Relaxed structures from a DFT study of Si on C's site next to a vacancy of C in C (Fd-3m)

They can include metastable forms and reference structures, such as a clean host or a free molecule. Learned potentials proposed many of the starting structures, and made any amorphous part.

A periodic cell (C214Si, charge -1, net moment 1 μB), relaxed in HSE06:
215
Lattice="0 0 10.6793 0 -10.6793 0 10.6793 0 0" pbc="T T T"
C 0.452 -10.222 0.449
C 4.008 -10.231 0.446
C 7.573 -10.238 0.443
C 5.807 -8.474 0.443
C 9.356 -8.449 0.449
C 4.114 -6.662 0.439
C 7.573 -6.677 0.441
C 5.817 -4.886 0.398
C 9.347 -4.892 0.445
C 2.206 -4.782 0.426
C 0.424 -3.093 0.443
C 4.014 -3.092 0.403
C 7.567 -3.115 0.435
C 2.224 -1.329 0.444
C 5.785 -1.334 0.436
C 9.342 -1.327 0.443
C 2.246 -8.424 0.465
C 0.469 -6.656 0.465
C 4.901 -4.018 1.226
C 6.688 -9.358 1.333
C 3.121 -9.336 1.341
C 10.242 -9.336 1.341
C 4.936 -7.587 1.326
C 8.462 -7.566 1.336
C 6.681 -5.788 1.326
C 10.239 -5.778 1.341
C 1.309 -3.967 1.334
C 8.452 -4.005 1.331
C 3.11 -2.226 1.33
C 6.665 -2.236 1.325
C 10.222 -2.212 1.334
C 1.334 -0.438 1.336
C 4.894 -0.449 1.332
C 8.454 -0.446 1.333
C 1.368 -7.527 1.366
Si 3.56 -5.34 1.78
C 2.226 -10.231 2.228
C 5.785 -10.242 2.223
C 9.345 -10.233 2.226
C 4.01 -8.453 2.229
C 7.577 -8.468 2.225
C 0.455 -8.443 2.234
C 5.811 -6.713 2.225
C 9.347 -6.675 2.228
C 0.438 -4.891 2.234
C 7.56 -4.901 2.218
C 5.752 -3.152 2.193
C 2.183 -3.092 2.233
C 9.337 -3.113 2.224
C 0.432 -1.322 2.227
C 3.998 -1.343 2.218
C 7.557 -1.343 2.218
C 2.219 -6.662 2.334
C 4.896 -9.35 3.115
C 8.457 -9.352 3.116
C 1.335 -9.346 3.123
C 6.695 -7.586 3.116
C 10.232 -7.565 3.124
C 4.914 -5.897 3.133
C 8.452 -5.787 3.114
C 3.006 -4.018 3.12
C 6.651 -4.024 3.095
C 10.226 -4.002 3.118
C 4.874 -2.255 3.094
C 1.312 -2.206 3.116
C 8.443 -2.23 3.11
C 6.668 -0.457 3.11
C 3.112 -0.449 3.113
C 10.226 -0.441 3.116
C 3.106 -7.587 3.156
C 1.303 -5.793 3.162
C 0.441 -10.235 4.008
C 4.003 -10.242 4.005
C 7.561 -10.244 4.003
C 2.224 -8.474 4.027
C 5.788 -8.466 4.008
C 9.343 -8.459 4.008
C 0.421 -6.675 4.03
C 4.005 -6.713 4.03
C 7.567 -6.683 4.005
C 2.178 -4.886 4.036
C 5.755 -4.921 3.975
C 9.336 -4.896 4.007
C 3.974 -3.152 3.971
C 0.432 -3.11 4.01
C 7.547 -3.126 3.993
C 5.772 -1.355 3.992
C 2.216 -1.334 4.004
C 9.335 -1.337 4.003
C 3.113 -9.357 4.908
C 6.675 -9.354 4.895
C 10.233 -9.346 4.9
C 1.329 -7.569 4.908
C 4.897 -7.586 4.915
C 8.455 -7.569 4.899
C 3.106 -5.788 4.901
C 6.668 -5.795 4.888
C 10.219 -5.787 4.91
C 1.309 -4.004 4.918
C 4.875 -4.024 4.87
C 8.443 -4.008 4.889
C 3.105 -2.236 4.885
C 6.664 -2.235 4.884
C 10.224 -2.224 4.895
C 4.89 -0.457 4.887
C 1.331 -0.444 4.898
C 8.449 -0.449 4.893
C 2.223 -10.238 5.792
C 5.783 -10.244 5.781
C 9.342 -10.236 5.786
C 0.444 -8.456 5.795
C 4.005 -8.467 5.797
C 7.565 -8.46 5.785
C 2.222 -6.677 5.793
C 5.785 -6.683 5.787
C 9.34 -6.676 5.793
C 0.43 -4.893 5.799
C 3.998 -4.901 5.78
C 7.558 -4.9 5.778
C 2.215 -3.115 5.787
C 5.773 -3.126 5.767
C 9.335 -3.116 5.782
C 0.44 -1.334 5.785
C 3.999 -1.343 5.776
C 7.558 -1.341 5.778
C 4.896 -9.352 6.677
C 1.336 -9.342 6.684
C 8.456 -9.346 6.676
C 3.116 -7.566 6.682
C 6.679 -7.569 6.675
C 10.237 -7.564 6.684
C 1.332 -5.783 6.682
C 4.894 -5.787 6.672
C 8.454 -5.787 6.674
C 3.112 -4.005 6.672
C 6.669 -4.008 6.663
C 10.226 -4.003 6.679
C 1.331 -2.22 6.676
C 4.891 -2.23 6.663
C 8.45 -2.226 6.67
C 3.113 -0.446 6.674
C 6.673 -0.449 6.669
C 10.233 -0.443 6.676
C 0.446 -10.23 7.569
C 4.007 -10.233 7.565
C 7.566 -10.236 7.562
C 5.789 -8.459 7.563
C 9.349 -8.454 7.569
C 2.229 -8.449 7.576
C 0.451 -6.671 7.576
C 4.008 -6.675 7.566
C 7.573 -6.676 7.56
C 2.225 -4.892 7.567
C 5.787 -4.896 7.556
C 9.345 -4.892 7.565
C 0.441 -3.11 7.564
C 4.004 -3.113 7.557
C 7.562 -3.116 7.555
C 2.223 -1.327 7.561
C 5.783 -1.337 7.555
C 9.343 -1.333 7.562
C 6.69 -5.787 8.439
C 4.898 -4.002 8.446
C 8.459 -4.003 8.445
C 3.114 -2.212 8.442
C 6.676 -2.224 8.444
C 4.896 -0.441 8.446
C 3.121 -9.336 8.462
C 6.68 -9.346 8.453
C 10.241 -9.338 8.461
C 1.346 -7.553 8.472
C 4.904 -7.565 8.451
C 8.464 -7.564 8.456
C 3.122 -5.778 8.459
C 10.241 -5.78 8.461
C 1.335 -3.996 8.452
C 10.234 -2.22 8.454
C 1.337 -0.436 8.458
C 8.457 -0.443 8.453
C 5.788 -10.235 9.34
C 9.35 -10.23 9.345
C 7.575 -8.456 9.343
C 5.811 -6.675 9.32
C 9.356 -6.671 9.35
C 4.014 -4.891 9.338
C 7.58 -4.893 9.329
C 2.223 -3.093 9.324
C 5.79 -3.11 9.331
C 9.344 -3.11 9.34
C 0.445 -1.325 9.344
C 4.007 -1.322 9.331
C 7.566 -1.334 9.339
C 2.229 -10.222 9.351
C 0.456 -8.444 9.355
C 4.015 -8.443 9.354
C 2.245 -6.656 9.368
C 0.452 -4.884 9.351
C 1.348 -9.325 10.247
C 4.903 -9.346 10.234
C 8.464 -9.342 10.235
C 6.688 -7.569 10.228
C 10.252 -7.553 10.245
C 4.942 -5.793 10.202
C 8.463 -5.783 10.232
C 3.114 -3.967 10.208
C 6.698 -4.004 10.208
C 10.232 -3.996 10.234
C 1.331 -2.214 10.23
C 4.896 -2.206 10.211
C 8.456 -2.22 10.23
C 3.117 -0.438 10.233
C 6.679 -0.445 10.23
C 10.238 -0.436 10.236
C 3.146 -7.527 10.267
C 1.365 -5.758 10.264

A periodic cell (C214Si, charge +1, net moment 1 μB), relaxed in HSE06:
215
Lattice="0 0 10.6793 0 -10.6793 0 10.6793 0 0" pbc="T T T"
C 4.029 -6.685 0.337
C 0.443 -10.241 0.446
C 4.004 -10.232 0.442
C 7.564 -10.234 0.443
C 2.22 -8.459 0.439
C 9.334 -8.465 0.446
C 5.78 -8.448 0.433
C 7.564 -6.675 0.442
C 5.795 -4.89 0.437
C 4.041 -3.092 0.447
C 7.572 -3.113 0.445
C 5.796 -1.324 0.445
C 9.351 -1.342 0.449
C 0.423 -6.706 0.451
C 9.347 -4.9 0.45
C 0.473 -3.146 0.468
C 2.23 -1.339 0.45
Si 2.672 -5.342 0.892
C 10.223 -9.355 1.334
C 3.109 -9.34 1.329
C 6.668 -9.338 1.331
C 1.298 -7.587 1.333
C 8.447 -7.566 1.334
C 4.866 -7.534 1.312
C 6.672 -5.779 1.329
C 10.224 -5.789 1.343
C 4.917 -3.973 1.328
C 8.455 -4.004 1.338
C 3.12 -2.221 1.34
C 6.685 -2.214 1.333
C 10.239 -2.231 1.347
C 1.335 -0.447 1.338
C 4.896 -0.438 1.333
C 8.455 -0.446 1.336
C 1.31 -3.994 1.442
C 2.222 -10.232 2.224
C 5.779 -10.224 2.221
C 9.337 -10.237 2.227
C 0.424 -8.473 2.231
C 3.987 -8.432 2.206
C 7.555 -8.45 2.221
C 5.767 -6.657 2.207
C 9.335 -6.678 2.229
C 7.564 -4.892 2.225
C 5.806 -3.093 2.234
C 9.341 -3.114 2.233
C 0.445 -1.333 2.232
C 4.007 -1.327 2.227
C 7.567 -1.328 2.228
C 2.117 -6.685 2.251
C 0.416 -4.894 2.265
C 4.04 -4.781 2.262
C 2.226 -3.092 2.262
C 1.328 -9.346 3.115
C 4.885 -9.328 3.105
C 8.446 -9.342 3.114
C 6.66 -7.555 3.106
C 10.223 -7.569 3.12
C 3.092 -7.534 3.086
C 1.295 -5.785 3.143
C 4.867 -5.765 3.087
C 8.447 -5.783 3.117
C 3.109 -3.973 3.137
C 6.677 -3.998 3.115
C 10.211 -3.999 3.139
C 1.329 -2.206 3.136
C 4.898 -2.215 3.118
C 8.452 -2.22 3.119
C 3.113 -0.438 3.116
C 6.672 -0.437 3.113
C 10.23 -0.444 3.119
C 0.441 -10.236 4.009
C 4.001 -10.224 3.999
C 7.56 -10.23 4.004
C 9.335 -8.456 4.007
C 2.213 -8.448 4
C 5.775 -8.445 3.995
C 0.421 -6.68 4.028
C 3.987 -6.657 3.988
C 7.555 -6.672 4
C 2.217 -4.89 4.016
C 5.783 -4.881 4.003
C 9.332 -4.894 4.018
C 0.44 -3.111 4.016
C 4.014 -3.093 4.027
C 7.567 -3.11 4.01
C 2.225 -1.324 4.016
C 5.787 -1.325 4.007
C 9.343 -1.333 4.009
C 3.111 -9.338 4.888
C 6.669 -9.339 4.889
C 10.229 -9.346 4.895
C 1.327 -7.565 4.898
C 4.886 -7.555 4.88
C 8.446 -7.564 4.892
C 3.109 -5.779 4.892
C 6.669 -5.782 4.889
C 10.221 -5.785 4.907
C 1.331 -4.001 4.904
C 4.895 -3.998 4.897
C 8.451 -4.003 4.902
C 3.113 -2.214 4.905
C 6.675 -2.22 4.895
C 10.232 -2.223 4.904
C 1.332 -0.442 4.902
C 4.893 -0.437 4.892
C 8.452 -0.443 4.896
C 2.223 -10.234 5.784
C 5.784 -10.23 5.78
C 9.343 -10.236 5.787
C 0.441 -8.459 5.787
C 7.561 -8.454 5.78
C 4.002 -8.45 5.775
C 2.222 -6.675 5.784
C 5.78 -6.672 5.775
C 9.336 -6.677 5.788
C 0.442 -4.896 5.792
C 4.005 -4.892 5.784
C 7.564 -4.892 5.784
C 2.225 -3.113 5.792
C 5.79 -3.11 5.787
C 9.346 -3.115 5.793
C 0.446 -1.337 5.793
C 4.008 -1.328 5.787
C 7.567 -1.333 5.787
C 1.332 -9.352 6.672
C 4.894 -9.343 6.666
C 8.452 -9.346 6.672
C 3.114 -7.566 6.667
C 6.673 -7.564 6.666
C 10.229 -7.57 6.672
C 1.335 -5.787 6.675
C 4.897 -5.784 6.667
C 8.455 -5.787 6.674
C 3.118 -4.004 6.675
C 6.682 -4.003 6.671
C 10.239 -4.008 6.684
C 1.338 -2.229 6.684
C 4.899 -2.22 6.672
C 8.458 -2.225 6.678
C 3.116 -0.446 6.675
C 6.676 -0.443 6.672
C 10.235 -0.449 6.678
C 0.446 -10.243 7.567
C 4.007 -10.237 7.557
C 7.567 -10.236 7.563
C 2.226 -8.465 7.554
C 5.787 -8.457 7.555
C 9.344 -8.459 7.564
C 0.444 -6.681 7.562
C 4.009 -6.678 7.555
C 7.568 -6.677 7.556
C 2.23 -4.9 7.567
C 5.797 -4.894 7.552
C 9.35 -4.898 7.57
C 0.454 -3.124 7.579
C 4.013 -3.114 7.561
C 7.573 -3.115 7.566
C 2.229 -1.342 7.571
C 5.789 -1.334 7.563
C 9.35 -1.34 7.57
C 3.115 -9.356 8.443
C 6.675 -9.346 8.449
C 1.326 -7.587 8.432
C 4.9 -7.569 8.442
C 8.452 -7.57 8.449
C 3.123 -5.789 8.443
C 6.687 -5.785 8.441
C 4.919 -3.999 8.431
C 4.899 -0.444 8.45
C 10.232 -9.355 8.452
C 10.236 -5.799 8.456
C 1.352 -4.022 8.471
C 8.464 -4.008 8.459
C 3.127 -2.231 8.459
C 6.684 -2.223 8.452
C 10.243 -2.234 8.463
C 1.338 -0.456 8.46
C 8.458 -0.449 8.455
C 2.226 -10.241 9.343
C 5.789 -10.236 9.34
C 9.347 -10.243 9.346
C 0.442 -8.464 9.341
C 4.011 -8.473 9.323
C 7.567 -8.459 9.34
C 2.231 -6.706 9.322
C 5.808 -6.68 9.32
C 9.342 -6.681 9.344
C 4.045 -4.894 9.316
C 7.572 -4.896 9.341
C 5.796 -3.111 9.339
C 4.012 -1.333 9.344
C 7.573 -1.337 9.345
C 0.473 -4.914 9.372
C 2.247 -3.146 9.373
C 9.359 -3.124 9.353
C 0.455 -1.351 9.354
C 1.332 -9.352 10.231
C 8.452 -9.352 10.231
C 4.895 -9.346 10.227
C 3.114 -7.588 10.197
C 6.678 -7.565 10.226
C 10.213 -7.586 10.225
C 1.299 -5.898 10.197
C 4.923 -5.786 10.194
C 8.455 -5.787 10.234
C 3.222 -3.994 10.208
C 6.683 -4.001 10.23
C 4.916 -2.206 10.228
C 8.464 -2.23 10.237
C 10.24 -0.456 10.238
C 3.118 -0.447 10.235
C 6.682 -0.442 10.232
C 10.251 -4.022 10.252
C 1.353 -2.247 10.252

A periodic cell (C214Si, net moment 2 μB), relaxed in HSE06:
215
Lattice="0 0 10.6793 0 -10.6793 0 10.6793 0 0" pbc="T T T"
C 4.018 -6.688 0.332
C 0.443 -10.241 0.445
C 4.004 -10.232 0.441
C 7.564 -10.233 0.442
C 2.219 -8.461 0.438
C 9.332 -8.466 0.444
C 5.777 -8.447 0.433
C 0.421 -6.711 0.446
C 7.562 -6.674 0.441
C 5.791 -4.888 0.438
C 9.348 -4.9 0.45
C 4.042 -3.09 0.445
C 7.572 -3.112 0.445
C 2.231 -1.338 0.45
C 5.797 -1.323 0.444
C 9.351 -1.341 0.448
C 0.475 -3.144 0.467
Si 2.718 -5.388 0.937
C 10.221 -9.357 1.335
C 3.109 -9.34 1.328
C 6.668 -9.338 1.329
C 1.293 -7.594 1.339
C 8.447 -7.566 1.333
C 4.866 -7.536 1.308
C 6.67 -5.778 1.328
C 10.227 -5.79 1.34
C 4.924 -3.963 1.339
C 8.456 -4.005 1.337
C 3.121 -2.218 1.34
C 6.687 -2.211 1.335
C 10.24 -2.231 1.345
C 1.335 -0.447 1.337
C 4.896 -0.437 1.333
C 8.455 -0.445 1.336
C 1.316 -3.985 1.443
C 2.222 -10.232 2.224
C 5.779 -10.223 2.22
C 9.336 -10.238 2.225
C 0.421 -8.476 2.227
C 3.986 -8.432 2.206
C 7.554 -8.449 2.22
C 2.113 -6.688 2.237
C 5.762 -6.656 2.206
C 9.336 -6.678 2.227
C 7.562 -4.892 2.224
C 4.018 -4.783 2.237
C 5.806 -3.091 2.227
C 9.342 -3.114 2.232
C 0.444 -1.332 2.232
C 4.008 -1.326 2.227
C 7.568 -1.327 2.225
C 0.421 -4.896 2.261
C 2.226 -3.09 2.261
C 1.326 -9.347 3.114
C 4.884 -9.328 3.103
C 8.445 -9.342 3.113
C 6.658 -7.554 3.103
C 10.221 -7.569 3.119
C 3.089 -7.536 3.085
C 1.293 -5.789 3.143
C 4.866 -5.759 3.085
C 8.447 -5.783 3.115
C 3.12 -3.963 3.143
C 6.677 -3.996 3.114
C 10.214 -4 3.135
C 1.33 -2.205 3.135
C 4.9 -2.212 3.119
C 8.453 -2.22 3.118
C 3.113 -0.437 3.115
C 6.672 -0.436 3.113
C 10.229 -0.443 3.118
C 0.441 -10.235 4.008
C 4.001 -10.223 3.998
C 7.56 -10.23 4.003
C 9.334 -8.456 4.005
C 2.214 -8.447 3.997
C 5.775 -8.445 3.994
C 0.421 -6.677 4.026
C 3.986 -6.656 3.981
C 7.554 -6.671 3.998
C 2.219 -4.888 4.01
C 5.777 -4.884 3.997
C 9.332 -4.894 4.016
C 0.44 -3.11 4.015
C 4.008 -3.091 4.026
C 7.566 -3.11 4.008
C 2.224 -1.323 4.016
C 5.786 -1.325 4.005
C 9.343 -1.334 4.009
C 3.11 -9.338 4.887
C 6.669 -9.339 4.888
C 10.229 -9.345 4.895
C 1.326 -7.565 4.896
C 4.884 -7.554 4.877
C 8.445 -7.563 4.891
C 3.109 -5.778 4.889
C 6.668 -5.779 4.887
C 10.221 -5.786 4.907
C 1.332 -4.002 4.902
C 4.895 -3.996 4.896
C 8.451 -4.002 4.901
C 3.116 -2.211 4.907
C 6.676 -2.219 4.895
C 10.233 -2.223 4.903
C 1.333 -0.442 4.901
C 4.894 -0.436 4.891
C 8.452 -0.443 4.895
C 2.223 -10.233 5.783
C 5.784 -10.23 5.779
C 9.343 -10.236 5.785
C 0.441 -8.459 5.785
C 7.56 -8.453 5.779
C 4.001 -8.449 5.773
C 2.222 -6.674 5.781
C 5.779 -6.671 5.773
C 9.336 -6.676 5.787
C 0.443 -4.896 5.791
C 4.004 -4.892 5.781
C 7.564 -4.893 5.783
C 2.226 -3.112 5.791
C 5.789 -3.11 5.785
C 9.347 -3.115 5.792
C 0.446 -1.337 5.792
C 4.006 -1.327 5.787
C 7.566 -1.333 5.785
C 1.333 -9.352 6.67
C 4.894 -9.342 6.665
C 8.452 -9.346 6.671
C 3.113 -7.566 6.666
C 6.672 -7.563 6.665
C 10.229 -7.568 6.672
C 1.335 -5.787 6.675
C 4.896 -5.783 6.666
C 8.455 -5.786 6.674
C 3.117 -4.005 6.675
C 6.682 -4.002 6.67
C 10.239 -4.008 6.684
C 1.338 -2.23 6.684
C 4.899 -2.22 6.672
C 8.458 -2.225 6.678
C 3.117 -0.445 6.674
C 6.676 -0.443 6.671
C 10.235 -0.449 6.678
C 0.446 -10.243 7.566
C 4.006 -10.238 7.555
C 7.566 -10.236 7.562
C 2.224 -8.466 7.552
C 5.786 -8.456 7.553
C 9.343 -8.459 7.562
C 0.444 -6.682 7.561
C 4.008 -6.678 7.555
C 7.568 -6.676 7.555
C 2.231 -4.9 7.567
C 5.797 -4.894 7.551
C 9.351 -4.899 7.57
C 0.455 -3.125 7.579
C 4.012 -3.114 7.561
C 7.573 -3.115 7.566
C 2.229 -1.341 7.57
C 5.789 -1.334 7.562
C 9.35 -1.34 7.569
C 3.116 -9.357 8.44
C 6.676 -9.345 8.448
C 1.33 -7.586 8.433
C 4.9 -7.569 8.441
C 8.453 -7.568 8.449
C 3.121 -5.79 8.447
C 6.687 -5.786 8.44
C 4.916 -4 8.433
C 4.899 -0.443 8.449
C 10.233 -9.354 8.452
C 10.24 -5.796 8.459
C 1.353 -4.023 8.474
C 8.465 -4.008 8.459
C 3.126 -2.231 8.459
C 6.684 -2.223 8.452
C 10.244 -2.234 8.463
C 1.338 -0.455 8.459
C 8.458 -0.449 8.454
C 2.226 -10.241 9.341
C 5.789 -10.235 9.339
C 9.347 -10.243 9.344
C 0.44 -8.466 9.339
C 4.008 -8.476 9.319
C 7.566 -8.459 9.339
C 2.226 -6.711 9.319
C 5.806 -6.677 9.319
C 9.342 -6.682 9.343
C 4.042 -4.896 9.319
C 7.572 -4.896 9.341
C 5.796 -3.11 9.339
C 4.012 -1.332 9.343
C 7.573 -1.337 9.344
C 0.475 -4.918 9.373
C 2.248 -3.144 9.373
C 9.36 -3.125 9.353
C 0.455 -1.351 9.353
C 1.332 -9.352 10.231
C 8.451 -9.352 10.231
C 4.895 -9.347 10.225
C 3.12 -7.594 10.191
C 6.677 -7.565 10.225
C 10.214 -7.586 10.229
C 1.316 -5.893 10.214
C 4.924 -5.789 10.191
C 8.456 -5.787 10.233
C 3.223 -3.985 10.214
C 6.682 -4.002 10.231
C 4.916 -2.205 10.229
C 8.465 -2.23 10.237
C 10.239 -0.455 10.237
C 3.117 -0.447 10.233
C 6.682 -0.442 10.231
C 10.255 -4.023 10.251
C 1.353 -2.246 10.251

A periodic cell (C214Si, net moment 2 μB), relaxed in HSE06:
215
Lattice="0 0 10.6793 0 -10.6793 0 10.6793 0 0" pbc="T T T"
C 0.45 -10.224 0.447
C 4.008 -10.233 0.444
C 7.572 -10.238 0.442
C 5.806 -8.475 0.439
C 9.355 -8.449 0.447
C 4.113 -6.694 0.424
C 7.572 -6.677 0.441
C 5.814 -4.89 0.402
C 9.346 -4.892 0.444
C 2.206 -4.786 0.425
C 0.425 -3.094 0.439
C 4.01 -3.086 0.402
C 7.567 -3.114 0.435
C 2.222 -1.327 0.441
C 5.785 -1.332 0.435
C 9.341 -1.328 0.442
C 2.243 -8.434 0.462
C 0.466 -6.657 0.462
C 4.908 -3.991 1.222
C 6.687 -9.357 1.333
C 3.121 -9.341 1.34
C 10.241 -9.338 1.338
C 4.932 -7.589 1.335
C 8.462 -7.567 1.335
C 6.681 -5.791 1.328
C 10.238 -5.779 1.34
C 1.311 -3.968 1.335
C 8.452 -4.005 1.331
C 3.109 -2.219 1.328
C 6.668 -2.232 1.323
C 10.222 -2.213 1.333
C 1.333 -0.438 1.335
C 4.894 -0.447 1.331
C 8.454 -0.446 1.332
C 1.365 -7.535 1.357
Si 3.609 -5.291 1.827
C 2.225 -10.233 2.226
C 5.786 -10.242 2.222
C 9.345 -10.234 2.226
C 4.011 -8.462 2.23
C 7.578 -8.468 2.225
C 0.451 -8.449 2.235
C 5.814 -6.717 2.229
C 9.346 -6.675 2.226
C 0.438 -4.889 2.23
C 7.56 -4.901 2.218
C 2.183 -3.086 2.229
C 5.756 -3.143 2.198
C 9.337 -3.113 2.222
C 0.432 -1.322 2.225
C 3.999 -1.339 2.218
C 7.558 -1.342 2.219
C 2.206 -6.694 2.332
C 4.898 -9.353 3.117
C 8.458 -9.353 3.115
C 1.334 -9.347 3.121
C 6.697 -7.589 3.116
C 10.232 -7.565 3.121
C 4.908 -5.897 3.127
C 8.452 -5.788 3.113
C 3.003 -3.991 3.127
C 6.652 -4.023 3.095
C 10.226 -4.002 3.117
C 1.311 -2.203 3.116
C 4.876 -2.248 3.095
C 8.444 -2.23 3.11
C 6.669 -0.456 3.11
C 3.112 -0.447 3.113
C 10.226 -0.442 3.115
C 3.116 -7.589 3.151
C 1.311 -5.783 3.15
C 0.44 -10.236 4.008
C 4.004 -10.242 4.005
C 7.562 -10.243 4.003
C 2.22 -8.475 4.025
C 5.79 -8.467 4.009
C 9.343 -8.459 4.008
C 0.425 -6.679 4.025
C 4.01 -6.717 4.033
C 7.567 -6.683 4.004
C 2.183 -4.89 4.033
C 5.756 -4.92 3.975
C 9.337 -4.896 4.005
C 0.432 -3.11 4.009
C 3.979 -3.143 3.975
C 7.548 -3.125 3.993
C 5.774 -1.352 3.993
C 2.216 -1.332 4.004
C 9.336 -1.337 4.003
C 3.114 -9.357 4.906
C 6.676 -9.355 4.895
C 10.233 -9.346 4.898
C 1.331 -7.569 4.905
C 4.898 -7.589 4.915
C 8.456 -7.569 4.898
C 3.109 -5.791 4.9
C 6.668 -5.795 4.886
C 10.222 -5.785 4.906
C 1.311 -4.002 4.915
C 4.876 -4.023 4.871
C 8.444 -4.009 4.888
C 3.104 -2.232 4.886
C 6.665 -2.235 4.884
C 10.224 -2.224 4.895
C 4.891 -0.456 4.888
C 1.331 -0.444 4.898
C 8.45 -0.45 4.893
C 2.223 -10.238 5.791
C 5.784 -10.243 5.781
C 9.342 -10.237 5.785
C 0.444 -8.456 5.793
C 4.006 -8.468 5.796
C 7.566 -8.46 5.784
C 2.222 -6.677 5.791
C 5.785 -6.683 5.786
C 9.341 -6.677 5.791
C 0.432 -4.894 5.796
C 3.999 -4.901 5.779
C 7.558 -4.9 5.777
C 2.216 -3.114 5.786
C 5.774 -3.125 5.767
C 9.336 -3.116 5.781
C 0.44 -1.334 5.784
C 4 -1.342 5.777
C 7.559 -1.341 5.778
C 4.896 -9.353 6.677
C 1.336 -9.342 6.682
C 8.456 -9.346 6.675
C 3.116 -7.567 6.681
C 6.679 -7.569 6.675
C 10.237 -7.564 6.682
C 1.333 -5.784 6.681
C 4.894 -5.788 6.671
C 8.454 -5.787 6.673
C 3.112 -4.005 6.671
C 6.669 -4.009 6.663
C 10.226 -4.003 6.677
C 1.331 -2.221 6.675
C 4.891 -2.23 6.663
C 8.45 -2.226 6.669
C 3.113 -0.446 6.673
C 6.674 -0.45 6.669
C 10.233 -0.443 6.675
C 0.446 -10.23 7.567
C 4.007 -10.234 7.564
C 7.566 -10.237 7.561
C 5.789 -8.459 7.562
C 9.349 -8.454 7.567
C 2.228 -8.45 7.574
C 0.45 -6.671 7.574
C 4.008 -6.675 7.565
C 7.572 -6.677 7.56
C 2.225 -4.892 7.565
C 5.786 -4.896 7.556
C 9.345 -4.893 7.564
C 0.44 -3.111 7.562
C 4.004 -3.113 7.556
C 7.562 -3.116 7.554
C 2.223 -1.328 7.56
C 5.784 -1.337 7.554
C 9.342 -1.334 7.561
C 6.687 -5.785 8.441
C 4.898 -4.002 8.445
C 8.458 -4.003 8.445
C 3.114 -2.213 8.441
C 6.676 -2.224 8.443
C 4.896 -0.442 8.445
C 3.119 -9.338 8.46
C 6.679 -9.346 8.452
C 10.24 -9.339 8.459
C 1.345 -7.555 8.469
C 4.902 -7.565 8.451
C 8.463 -7.564 8.455
C 3.121 -5.779 8.457
C 10.241 -5.781 8.46
C 1.334 -3.997 8.451
C 10.233 -2.22 8.452
C 1.336 -0.437 8.455
C 8.456 -0.443 8.452
C 2.228 -10.224 9.348
C 5.789 -10.236 9.338
C 9.349 -10.23 9.344
C 7.574 -8.456 9.342
C 4.016 -8.449 9.349
C 5.806 -6.679 9.323
C 9.355 -6.671 9.348
C 0.451 -4.884 9.349
C 4.011 -4.889 9.336
C 7.578 -4.894 9.33
C 2.22 -3.094 9.323
C 5.79 -3.11 9.33
C 9.343 -3.111 9.338
C 0.444 -1.326 9.342
C 4.006 -1.322 9.33
C 7.566 -1.334 9.338
C 0.454 -8.445 9.353
C 2.243 -6.657 9.364
C 1.345 -9.329 10.243
C 4.902 -9.347 10.233
C 8.463 -9.342 10.234
C 6.686 -7.569 10.229
C 10.25 -7.555 10.243
C 4.932 -5.783 10.209
C 8.462 -5.784 10.231
C 3.116 -3.968 10.209
C 6.697 -4.002 10.209
C 10.232 -3.997 10.233
C 1.331 -2.214 10.229
C 4.898 -2.203 10.209
C 8.456 -2.221 10.229
C 3.116 -0.438 10.231
C 6.679 -0.444 10.229
C 10.237 -0.437 10.234
C 3.138 -7.535 10.263
C 1.365 -5.762 10.263
